Computed values

| Crystal | Space group | System | Theory | Result |
|---|---|---|---|---|
| Hf3Rh6Zn2Ga | Immm | - | r2SCAN+SOC | density of states within about 0.4 eV of the Fermi level 0.431 states/eV per atom |
| L10 PtV | - | +1.5% biaxial strain in the (100) plane | PET-OMat-S (machine-learned potential) | energy relative to the unstrained cell 10.41 meV/atom; mean in-plane stress, positive in tension 7.454 GPa |
| AgNi3N | Pm-3m | +3% biaxial strain in the (001) plane, other dimensions held | HSE06 | lowest optical phonon at the zone centre (negative if imaginary) 131.6 cm⁻¹ |
| In | R-3m | - | r2SCAN | resistivity times mean free path, ρλ (along c) 7.064 10⁻¹⁶ Ω m²; energy relative to the I4/mmm structure 15.08 meV/atom |
| Li5AgSb2O8 | P-4 | - | HSE06 | highest zone-centre vibration of the computed cell 754.7 cm⁻¹ |
| In2Pt2B | Immm | - | PET-MAD-S 1.6 (machine-learned potential) | energy of formation -0.31 eV per atom |
| AgFrF5 | C2/m | +2% biaxial strain in the (010) plane | HSE06 | volume 20.3 Å³ per atom |
| 1T-TiSe2 | - | - | LDA | density of states within about 0.2 eV of the Fermi level 0.341 states/eV per atom; mean Fermi velocity 4.464 10⁵ m/s |